| Formula | Symmetry | Functional | Result | experiment |
|---|---|---|---|---|
| VSiC2 | P3m1 | SevenNet-0 (machine-learned potential) | shear modulus (VRH average) 54.96 GPa; isotropic Young's modulus in the Voigt–Reuss–Hill (VRH) scheme 151.0 GPa; elastic stiffness coefficient c11 273.1 GPa; elastic stiffness coefficient c12 145.8 GPa; elastic stiffness coefficient c13 159.6 GPa; elastic stiffness coefficient c33 324.1 GPa | - |
| In2Al4AsPSb4 | P3m1 | PET-OMAD-S+D3(BJ) (machine-learned potential) | shear modulus (VRH average) 23.43 GPa; isotropic Young's modulus in the Voigt–Reuss–Hill (VRH) scheme 61.67 GPa; elastic stiffness coefficient c11 88.49 GPa; elastic stiffness coefficient c12 38.16 GPa; elastic stiffness coefficient c13 35.45 GPa; elastic stiffness coefficient c33 109.3 GPa | - |
| CaAl2Si2-type BaCd2As2 | P-3m1 | PBE | shear modulus (VRH average) 26.34 GPa; isotropic Young's modulus in the Voigt–Reuss–Hill (VRH) scheme 65.99 GPa; elastic stiffness coefficient c11 85.99 GPa; elastic stiffness coefficient c12 25.72 GPa; elastic stiffness coefficient c13 25.23 GPa | - |
| Pb3GeSe4 | Pm-3m | PET-MAD-S 1.6 (machine-learned potential) | shear modulus (VRH average) 24.98 GPa; isotropic Young's modulus in the Voigt–Reuss–Hill (VRH) scheme 64.33 GPa; elastic stiffness coefficient c11 120.7 GPa; elastic stiffness coefficient c12 15.35 GPa; elastic stiffness coefficient c44 14.38 GPa; ν_VRH 0.287 | - |
| NbV3O8 | Cmmm | SevenNet-l3i5 (machine-learned potential) | shear modulus (VRH average) 65.14 GPa; isotropic Young's modulus in the Voigt–Reuss–Hill (VRH) scheme 176.8 GPa | - |
| ordered CdSe0.5Te0.5 | P3m1 | BLYP | shear modulus (VRH average) 12.59 GPa; isotropic Young's modulus in the Voigt–Reuss–Hill (VRH) scheme 33.77 GPa; elastic stiffness coefficient c11 52.92 GPa; elastic stiffness coefficient c12 29.69 GPa; elastic stiffness coefficient c13 23.05 GPa; elastic stiffness coefficient c33 61.43 GPa | - |
| Ga5P3As2 | R3m | GFN1-xTB (tight binding) | shear modulus (VRH average) 35.36 GPa; isotropic Young's modulus in the Voigt–Reuss–Hill (VRH) scheme 89.56 GPa; elastic stiffness coefficient c11 116.9 GPa; elastic stiffness coefficient c12 40.80 GPa; elastic stiffness coefficient c13 33.67 GPa; elastic stiffness coefficient c33 124.8 GPa | - |
| ScTaO4 | Pc | SevenNet-l3i5 (machine-learned potential) | shear modulus (VRH average) 66.07 GPa; isotropic Young's modulus in the Voigt–Reuss–Hill (VRH) scheme 166.9 GPa; ν_VRH 0.263; speed of sound (longitudinal, polycrystalline) 5.370 km s⁻¹; polycrystalline shear wave velocity 3.044 km s⁻¹; θ_D from the mean sound velocity 449.7 K | - |
| Fe2Re | P63/mmc | SevenNet-l3i5 (machine-learned potential) | shear modulus (VRH average) 126.4 GPa; isotropic Young's modulus in the Voigt–Reuss–Hill (VRH) scheme 326.9 GPa; elastic stiffness coefficient c11 456.2 GPa; elastic stiffness coefficient c12 162.2 GPa; elastic stiffness coefficient c13 175.1 GPa; elastic stiffness coefficient c33 433.2 GPa | - |
| CsCl-type TlI | Pm-3m | LDA | shear modulus (VRH average) 11.49 GPa; isotropic Young's modulus in the Voigt–Reuss–Hill (VRH) scheme 30.29 GPa; relative total energy (Cmcm phase taken as zero) 21.60 meV per atom; ν_VRH 0.318; speed of sound (longitudinal, polycrystalline) 2.320 km s⁻¹ | - |
| wurtzite AlSb | P63mc | PET-MAD-S 1.6 (machine-learned potential) | shear modulus (VRH average) 27.20 GPa; isotropic Young's modulus in the Voigt–Reuss–Hill (VRH) scheme 69.44 GPa; elastic stiffness coefficient c11 93.34 GPa; elastic stiffness coefficient c12 36.87 GPa; elastic stiffness coefficient c13 24.88 GPa; elastic stiffness coefficient c33 106.2 GPa | AlSb (F-43m): shear modulus = 33 GPa (polycrystal, 298 K); AlSb (zincblende, F-43m): Young's modulus = 79.4 GPa (isotropic polycrystal average) |
| Ba4Sn3PbO12 | Im-3m | SevenNet-0 (machine-learned potential) | shear modulus (VRH average) 75.20 GPa; isotropic Young's modulus in the Voigt–Reuss–Hill (VRH) scheme 187.6 GPa; elastic stiffness coefficient c11 229.9 GPa; elastic stiffness coefficient c12 70.74 GPa; elastic stiffness coefficient c44 72.40 GPa; ν_VRH 0.247 | - |
| Ge3Si3N8 | C2 | PET-OMAD-S (machine-learned potential) | shear modulus (VRH average) 119.4 GPa; isotropic Young's modulus in the Voigt–Reuss–Hill (VRH) scheme 303.5 GPa | - |
| In3Sb2As | P3m1 | SevenNet-l3i5 (machine-learned potential) | shear modulus (VRH average) 14.12 GPa; isotropic Young's modulus in the Voigt–Reuss–Hill (VRH) scheme 37.92 GPa; elastic stiffness coefficient c11 60.47 GPa; elastic stiffness coefficient c12 31.18 GPa; elastic stiffness coefficient c13 28.26 GPa; elastic stiffness coefficient c33 64.77 GPa | - |
| W2ReO9 | P4/mmm | PET-OMat-S (machine-learned potential) | shear modulus (VRH average) 127.9 GPa; isotropic Young's modulus in the Voigt–Reuss–Hill (VRH) scheme 322.2 GPa; elastic stiffness coefficient c11 601.0 GPa; elastic stiffness coefficient c12 27.58 GPa; elastic stiffness coefficient c13 38.98 GPa; elastic stiffness coefficient c33 597.5 GPa | - |
| VReIrPt | Pmm2 | PET-MAD-S 1.6 (machine-learned potential) | shear modulus (VRH average) 133.5 GPa; isotropic Young's modulus in the Voigt–Reuss–Hill (VRH) scheme 341.4 GPa; ν_VRH 0.279; speed of sound (longitudinal, polycrystalline) 4.870 km s⁻¹; polycrystalline shear wave velocity 2.698 km s⁻¹; θ_D from the mean sound velocity 370.1 K | - |